Simulation summary

Y3Pd2Si3 (Cmcm), free carriers (electrons) by r2SCAN with spin–orbit coupling (remark: The undoped crystal's own electrons and holes change the coefficient by 10 μV/K or more up to 10²¹ per cm³ at 300 K, up to 10²¹ at 600 K and up to 10²¹ at 900 K, and the second set's often at heavier doping and lower temperature too. Those values, of which some even have their sign reversed, hang on the overlap, and on giving electrons and holes the same relaxation time. HSE06 gives these bands no gap) => Seebeck coefficient S at T = 600 K and doping concentration 1e+18 cm⁻³ 9 uV/K, Seebeck coefficient S at T = 600 K and doping concentration 1e+19 cm⁻³ 9 uV/K, Seebeck coefficient S at T = 600 K and doping concentration 1e+20 cm⁻³ 9 uV/K, Seebeck coefficient S at T = 600 K and doping concentration 1e+21 cm⁻³ 9 uV/K
CdCN2 (R-3m), holes by HSE06 with spin–orbit coupling => Seebeck coefficient S at T = 600 K and doping concentration 1e+18 cm⁻³ 776 uV/K, Seebeck coefficient S at T = 600 K and doping concentration 1e+19 cm⁻³ 578 uV/K, Seebeck coefficient S at T = 600 K and doping concentration 1e+20 cm⁻³ 379 uV/K, Seebeck coefficient S at T = 600 K and doping concentration 1e+21 cm⁻³ 183 uV/K
Ca5Te4Se (Immm), electrons by r2SCAN with spin–orbit coupling => Seebeck coefficient S at T = 600 K and doping concentration 1e+18 cm⁻³ -578 uV/K, Seebeck coefficient S at T = 600 K and doping concentration 1e+19 cm⁻³ -380 uV/K, Seebeck coefficient S at T = 600 K and doping concentration 1e+20 cm⁻³ -192 uV/K, Seebeck coefficient S at T = 600 K and doping concentration 1e+21 cm⁻³ -62 uV/K
Ca4Se3S (P4/mmm), mobile holes (h⁺) by r2SCAN with spin–orbit coupling => Seebeck coefficient S at T = 600 K and doping concentration 1e+18 cm⁻³ 580 uV/K, Seebeck coefficient S at T = 600 K and doping concentration 1e+19 cm⁻³ 383 uV/K, Seebeck coefficient S at T = 600 K and doping concentration 1e+20 cm⁻³ 196 uV/K, Seebeck coefficient S at T = 600 K and doping concentration 1e+21 cm⁻³ 64 uV/K
MgCdSe2 (R3m), holes by r2SCAN with spin–orbit coupling => Seebeck coefficient S at T = 600 K and doping concentration 1e+18 cm⁻³ 615 uV/K, Seebeck coefficient S at T = 600 K and doping concentration 1e+19 cm⁻³ 418 uV/K, Seebeck coefficient S at T = 600 K and doping concentration 1e+20 cm⁻³ 236 uV/K, Seebeck coefficient S at T = 600 K and doping concentration 1e+21 cm⁻³ 96 uV/K
CaMgIn4S8 (R3m), mobile holes (h⁺) by HSE06 with spin–orbit coupling => Seebeck coefficient S at T = 600 K and doping concentration 1e+18 cm⁻³ 763 uV/K, Seebeck coefficient S at T = 600 K and doping concentration 1e+19 cm⁻³ 566 uV/K, Seebeck coefficient S at T = 600 K and doping concentration 1e+20 cm⁻³ 372 uV/K, Seebeck coefficient S at T = 600 K and doping concentration 1e+21 cm⁻³ 198 uV/K
C2H2BrN3Zn (P21/c), free carriers (electrons) by HSE06 with spin–orbit coupling => Seebeck coefficient S at T = 600 K and doping concentration 1e+18 cm⁻³ -740 uV/K, Seebeck coefficient S at T = 600 K and doping concentration 1e+19 cm⁻³ -541 uV/K, Seebeck coefficient S at T = 600 K and doping concentration 1e+20 cm⁻³ -343 uV/K, Seebeck coefficient S at T = 600 K and doping concentration 1e+21 cm⁻³ -146 uV/K
γ-Zn3(PO4)2 (P21/c), mobile holes (h⁺) by HSE06 with spin–orbit coupling => Seebeck coefficient S at T = 600 K and doping concentration 1e+18 cm⁻³ 737 uV/K, Seebeck coefficient S at T = 600 K and doping concentration 1e+19 cm⁻³ 539 uV/K, Seebeck coefficient S at T = 600 K and doping concentration 1e+20 cm⁻³ 342 uV/K, Seebeck coefficient S at T = 600 K and doping concentration 1e+21 cm⁻³ 158 uV/K